Relaxed structures from a DFT study of a regular Si-O bond near the interface of amorphous Al2O3 on amorphous SiO2

They can include metastable forms and reference structures, such as a clean host or a free molecule. Learned potentials proposed many of the starting structures, and made any amorphous part.

A reaction's end (Al52H2O149Si35), relaxed in HSE06:
238
Lattice="11 0 0 0 11 0 0 0 24.3453" pbc="T T T"
Al 2.376 8.417 0.041
Al 5.358 1.002 0.121
Al 2.5 2.908 0.132
O 2.884 6.344 0.208
Si 7.118 7.423 0.27
O 4.176 8.72 0.346
O 1.039 1.959 0.358
Si 8.88 5.153 0.42
O 4.077 2.159 0.497
Al 5.99 4.834 0.598
O 2.361 10.301 0.582
Al 0.856 0.222 0.75
Al 10.508 2.807 0.849
O 7.635 4.354 1.15
O 9.457 1.517 1.194
O 6.057 6.554 1.197
Al 9.845 7.759 1.236
O 8.09 8.309 1.263
O 9.539 6.037 1.643
Al 3.815 10.034 1.589
O 5.138 0.192 1.726
O 1.872 8.007 1.693
O 2.64 3.696 1.751
Al 2.392 6.33 1.944
O 5.428 4.112 2.079
Al 4.169 2.946 2.169
O 10.909 3.538 2.401
O 0.614 10.863 2.498
Al 8.506 1.267 2.576
O 10.526 8.52 2.602
O 7.494 10.835 2.789
O 1.172 5.534 2.903
Al 5.433 6.776 2.942
Al 7.419 9.092 2.853
Al 1.257 9.193 2.874
Al 7.123 4.108 3.007
Al 10.312 5.143 2.985
O 5.818 8.454 2.981
O 7.08 2.27 3.087
Al 1.52 3.701 3.17
O 3.684 6.445 3.211
O 3.067 9.883 3.164
Al 5.926 0.862 3.255
O 4.414 1.987 3.614
O 8.752 4.389 3.69
Al 0.315 0.893 3.9
O 1.653 2.012 3.869
O 6.348 5.594 3.942
O 9.595 1.368 3.972
O 8.409 8.381 4.093
O 10.181 6.25 4.329
Al 10.213 7.978 4.337
O 2.768 4.088 4.404
O 0.997 8.53 4.508
Al 3.869 10.291 4.666
O 5.553 10.836 4.681
Al 3.064 5.749 4.818
Al 3.149 2.35 4.961
Al 9.43 2.356 5.436
O 10.896 3.289 5.437
Al 9.143 5.172 5.354
O 0.24 10.897 5.42
O 2.991 0.542 5.562
O 3.583 8.8 5.588
Al 6.234 5.921 5.776
Al 7.916 8.188 5.805
O 4.417 5.707 5.882
O 8.01 6.367 6.002
Al 1.9 8.325 5.958
O 8.393 3.628 6.07
O 7.986 10.013 6.116
Al 6.518 0.009 6.228
O 2.037 6.593 6.174
O 6.128 7.717 6.155
O 9.862 8.331 6.184
Al 9.707 10.404 6.437
Al 1.587 0.178 6.535
O 6.589 1.643 6.61
O 3.502 2.968 6.636
O 9.509 1.206 6.748
O 10.32 5.463 6.723
Al 4.747 8.512 6.861
Al 0.012 3.916 7.042
O 6.121 4.568 7.017
Al 7.127 3.144 7.165
Al 4.367 4.497 7.305
O 1.714 9.55 7.287
O 5.611 9.977 7.27
Al 9.877 6.877 7.648
O 1.286 1.441 7.701
O 1.572 4.225 7.72
Al 1.891 5.927 7.9
O 10.137 10.457 8.178
Al 10.527 1.29 8.33
Al 2.564 2.788 8.251
O 10.143 3.085 8.376
O 3.581 5.793 8.449
O 0.497 6.899 8.51
O 8.801 8.086 8.52
O 3.992 8.694 8.487
O 8.744 5.665 8.747
O 4.314 3.425 8.882
Al 2.463 9.461 8.921
O 7.364 3.28 8.969
Al 5.73 9.529 9
Al 8.961 9.681 9.221
Al 8.985 4.016 9.337
O 7.332 10.32 9.346
Al 7.792 6.966 9.405
O 6.239 7.836 9.611
Al 5.802 3.59 9.823
O 5.06 10.975 9.781
O 1.923 2.727 9.939
O 2.479 10.897 9.945
O 1.647 8.459 10.146
O 10.831 1.002 10.175
Al 3.701 5.445 10.301
O 1.808 5.504 10.263
Al 0.753 6.938 10.321
O 5.571 5.239 10.4
Al 6.655 0.55 10.561
Al 1.589 1.229 10.805
O 9.549 9.818 10.828
O 9.751 4.099 10.895
O 8.274 1.139 10.966
H 1.979 8.858 10.976
O 5.9 2.355 11.115
O 7.82 6.686 11.141
Si 9.66 0.361 11.206
Al 5.954 6.914 11.229
O 10.339 7.188 11.221
Al 3.996 10.737 11.159
Al 1.504 3.928 11.267
O 4.139 6.834 11.471
O 3.298 4.12 11.709
O 3.42 9.265 11.891
O 5.765 10.851 12.003
O 3.094 0.932 12.1
O 0.944 2.312 12.187
O 7.558 3.957 12.245
Si 9.084 7.014 12.176
Si 9.15 4.226 12.388
Si 6.401 2.938 12.6
O 0.823 4.818 12.631
O 1.91 7.208 12.626
Si 3.434 7.838 12.591
O 10.21 0.553 12.712
O 6.145 7.875 12.696
O 9.241 5.681 13.068
O 8.662 8.201 13.185
Si 10.782 1.953 13.299
O 5.279 3.853 13.338
Si 3.67 3.973 13.3
O 9.687 3.104 13.384
Si 6.091 0.225 13.545
O 6.817 1.682 13.528
Si 1.538 5.893 13.543
Si 3.244 1.049 13.731
Si 7.164 8.445 13.794
O 3.112 2.635 14.032
O 2.994 5.252 14.054
O 3.906 7.968 14.127
O 6.985 10.043 14.137
O 4.653 0.449 14.244
O 2.129 0.162 14.471
H 4.081 7.175 14.634
O 0.613 6.386 14.744
O 0.158 1.715 14.842
O 7.018 7.721 15.234
Si 1.058 0.617 15.597
Si 10.95 6.519 16.192
O 0.235 10.375 16.164
O 9.771 5.438 16.444
O 10.331 7.995 16.43
O 1.832 1.321 16.8
Si 6.841 7.838 16.831
O 5.365 7.283 17.21
O 1.131 6.278 17.253
Si 10.676 9.335 17.261
O 7.072 9.409 17.284
O 7.759 6.719 17.55
O 8.138 1.178 17.583
O 1.705 3.75 17.666
Si 8.81 5.52 17.753
O 8.17 4.013 17.942
O 3.195 8.327 17.922
O 9.423 9.965 18.038
Si 1.869 2.223 18.111
Si 7.945 10.581 18.054
Si 1.843 5.245 18.244
O 3.399 5.696 18.266
Si 4.203 7.113 18.291
O 0.704 8.978 18.44
Si 7.996 2.514 18.567
O 3.298 2.006 18.839
O 9.716 6.074 18.985
Si 2.196 8.995 18.992
O 0.747 1.713 19.184
O 6.512 2.279 19.206
O 2.612 10.512 19.241
O 7.261 10.758 19.522
O 1.085 5.25 19.682
O 9.046 2.424 19.819
O 4.716 7.255 19.836
Si 3.32 0.785 19.904
Si 6.322 0.944 20.126
O 4.82 0.401 20.208
Si 10.645 5.74 20.271
O 2.345 8.119 20.347
Si 0.794 1.399 20.789
O 9.702 4.694 21.05
Si 3.672 7.518 21.059
O 2.377 1.225 21.17
Si 9.573 3.123 21.197
O 10.96 0.117 21.273
O 10.972 6.818 21.393
O 0.075 2.621 21.549
O 6.63 1.326 21.632
O 3.379 6.199 21.926
O 4.322 8.623 22.039
O 9.928 8.973 22.103
O 8.569 2.81 22.414
Si 10.104 10.509 22.523
Si 0.003 7.866 22.609
O 8.666 0.207 22.713
Si 7.712 1.496 22.798
O 1.514 8.34 22.92
O 2.499 4.073 23.246
Si 3.432 5.371 23.312
Si 5.051 9.154 23.345
O 5.113 10.725 23.361
O 6.463 8.377 23.532
O 4.962 4.921 23.609
O 7.981 6.233 23.895
O 10.834 10.521 23.942
O 10.469 7.375 24.052
O 6.885 1.721 24.16
O 9.976 4.164 24.226
